DFT results

hexagonal GaN, Mn_Ga-Al_Ga pair, charge 0, spin 2, about Cs symmetry, nucleus: Al with 4 N at 1.87 to 1.90 Å, part of the defect, 3.2 Å from the atom with the most spin / DD-PBE0 on HSE06 geometries (remark: the isotropic part lacks core polarization) / a_iso(²⁷Al): 3.07 MHz / ²⁷Al dipolar hyperfine coupling b (A∥ = a_iso + 2b): 0.58 MHz
α-Al2O3, Mg_Al-Hf_Al pair, charge +1, spin 1/2, about C1 symmetry, nucleus: Al with 6 O at 1.85 to 1.96 Å, 1.94 Å from the atom with the most spin / r2SCAN on HSE06 geometries (remark: the isotropic part lacks core polarization) / a_iso(²⁷Al): -13.0 MHz / ²⁷Al dipolar hyperfine coupling b (A∥ = a_iso + 2b): 0.63 MHz
wurtzite AlN, Ca_Al-Ca_Al pair, charge -1, spin 1/2, about Cs symmetry, nucleus: Al with 4 N at 1.87 to 1.90 Å, 4.5 Å from the atom with the most spin, mean of 2 alike / DD-PBE0 on HSE06 geometries (remark: the isotropic part lacks core polarization) / a_iso(²⁷Al): 3.15 MHz / ²⁷Al dipolar hyperfine coupling b (A∥ = a_iso + 2b): 1.30 MHz
tetragonal SrTiO3 [I4/mcm], Al on Ti's site next to interstitial H, charge +1, spin 1/2, about C1 symmetry, nucleus: Al with 6 O at 1.85 to 2.06 Å and 1 H at 2.06 Å, part of the defect, 1.89 Å from the atom with the most spin / DD-PBE0 on HSE06 geometries (remark: some of the distortion may be the host's own; the isotropic part lacks core polarization) / a_iso(²⁷Al): -23.9 MHz / ²⁷Al dipolar hyperfine coupling b (A∥ = a_iso + 2b): -0.58 MHz